orthorhombic Au5Al3 [Cmmm]
functional: r²SCAN
mass per unit volume: 13.47 g cm⁻³
mean nearest-neighbour distance: 2.720 Å
cell parameter a: 6.987 Å
b-axis lattice constant: 8.645 Å
unit-cell parameter c: 4.350 Å
average first-shell bond length around the Au site: 2.890 Å

rhombohedral ordered Cd0.2Zn0.8Te [R-3m]
functional: r²SCAN
mass per unit volume: 6.888 g cm⁻³
mean nearest-neighbour distance: 2.879 Å
cell parameter a: 4.090 Å
unit-cell parameter c: 50.52 Å
⟨dNN⟩ (Cd site, 6-fold coordination): 3.012 Å

orthorhombic ZnCu2O3 [Cmmm]
functional: r²SCAN
mass per unit volume: 6.458 g cm⁻³
mean nearest-neighbour distance: 1.931 Å
cell parameter a: 3.898 Å
b-axis lattice constant: 10.90 Å
unit-cell parameter c: 2.911 Å
⟨dNN⟩ (Zn site, 8-fold coordination): 2.329 Å

hexagonal MoTiS2Te2 [P-6m2]
functional: rev-vdW-DF2
mass per unit volume: 5.923 g cm⁻³
mean nearest-neighbour distance: 2.594 Å
cell parameter a: 3.435 Å
unit-cell parameter c: 12.70 Å
⟨dNN⟩ (Ti site, 6-fold coordination): 2.471 Å

monoclinic Sr2Si3O8 [C2/m]
functional: r²SCAN
mass per unit volume: 4.363 g cm⁻³
mean nearest-neighbour distance: 1.853 Å
cell parameter a: 11.67 Å
b-axis lattice constant: 5.686 Å
unit-cell parameter c: 4.711 Å
angle β between the conventional lattice vectors a and c: 109.4 deg

cubic ordered Sr0.75Ca0.25O [Pm-3m]
functional: HSE
mass per unit volume: 4.656 g cm⁻³
mean nearest-neighbour distance: 2.539 Å
cell parameter a: 5.077 Å
⟨dNN⟩ (Ca site, 6-fold coordination): 2.539 Å

Ca2CoZnO2S2 [P3m1]
functional: HSE
mass per unit volume: 3.593 g cm⁻³
mean nearest-neighbour distance: 2.107 Å
cell parameter a: 3.763 Å
unit-cell parameter c: 11.33 Å
⟨dNN⟩ (Ca site, 3-fold coordination): 2.288 Å

tetragonal Ca2Li2STeF2 [P4mm]
functional: r2SCAN+rVV10
mass per unit volume: 3.455 g cm⁻³
mean nearest-neighbour distance: 2.426 Å
cell parameter a: 3.969 Å
unit-cell parameter c: 8.898 Å
⟨dNN⟩ (Ca site, 4-fold coordination): 2.350 Å

tetragonal AuAlS2 [I-42d]
functional: GGA-PBEsol
mass per unit volume: 5.806 g cm⁻³
mean nearest-neighbour distance: 2.325 Å
cell parameter a: 5.569 Å
unit-cell parameter c: 10.63 Å
⟨dNN⟩ (Au site, 4-fold coordination): 2.489 Å

orthorhombic CaY2Au2AgIn3 [Ima2]
functional: r²SCAN
mass per unit volume: 8.498 g cm⁻³
mean nearest-neighbour distance: 2.932 Å
cell parameter a: 7.809 Å
b-axis lattice constant: 13.56 Å
unit-cell parameter c: 7.852 Å

orthorhombic KGaTe2 [Cccm]
functional: HSE
mass per unit volume: 4.061 g cm⁻³
mean nearest-neighbour distance: 2.873 Å
cell parameter a: 6.017 Å
b-axis lattice constant: 14.54 Å
unit-cell parameter c: 6.804 Å
⟨dNN⟩ (K site, 12-fold coordination): 4.007 Å

monoclinic C12Br8N4S2 [C2/m]
functional: r2SCAN+D3(BJ)
mass per unit volume: 3.118 g cm⁻³
mean nearest-neighbour distance: 1.553 Å
cell parameter a: 10.16 Å
b-axis lattice constant: 7.121 Å
unit-cell parameter c: 13.32 Å
angle β between the conventional lattice vectors a and c: 92.48 deg

MgHg5S2Te4 [P3m1]
functional: GGA-PBEsol
mass per unit volume: 7.101 g cm⁻³
mean nearest-neighbour distance: 2.692 Å
cell parameter a: 4.452 Å
unit-cell parameter c: 21.82 Å
⟨dNN⟩ (Mg site, 4-fold coordination): 2.761 Å

hexagonal lutetium(III) fluoride [P6_3/m]
functional: GGA-PBEsol
remark: doubtful
mass per unit volume: 7.678 g cm⁻³
observed: LuF3 (Pnma): density 8.3 g/cm³

YSc2O3 [P-3m1]
functional: r²SCAN
mass per unit volume: 5.216 g cm⁻³
mean nearest-neighbour distance: 2.237 Å
cell parameter a: 3.209 Å
unit-cell parameter c: 8.096 Å
⟨dNN⟩ (O site, 6-fold coordination): 2.297 Å

hexagonal ZrPtGa [P-62m]
functional: r²SCAN
mass per unit volume: 11.19 g cm⁻³
mean nearest-neighbour distance: 2.692 Å
cell parameter a: 7.126 Å
unit-cell parameter c: 3.603 Å
average first-shell bond length around the Pt site: 2.731 Å